Simulation summary

With HSE06, we obtain for the (Ti_Si + C_i) complex in 4H-silicon carbide (4H polytype, charge -1, spin 1/2, on the quasi-cubic site of Si, about Cs symmetry, nucleus: C with 4 Si at 1.83 to 1.90 Å, 2.61 Å from the atom with the most spin, mean of 2 alike) a ¹³C hyperfine A-tensor eigenvalue closest to zero of 21.4 MHz, a principal ¹³C hyperfine coupling constant of intermediate magnitude of 21.7 MHz, a largest-magnitude principal component of the carbon-13 HFC tensor of 28.5 MHz and a core spin-polarisation contribution to the ¹³C Fermi contact term of -1.60 MHz.
With HSE06, we obtain for Tc_C in diamond (carbon) (charge +1, spin 1, about Td symmetry, nucleus: C with 4 C at 1.51 to 1.56 Å, 2.58 Å from the atom with the most spin, mean of 12 alike) a ¹³C hyperfine A-tensor eigenvalue closest to zero of 14.5 MHz, a principal ¹³C hyperfine coupling constant of intermediate magnitude of 14.5 MHz, a largest-magnitude principal component of the carbon-13 HFC tensor of 20.5 MHz and a core spin-polarisation contribution to the ¹³C Fermi contact term of -1.19 MHz.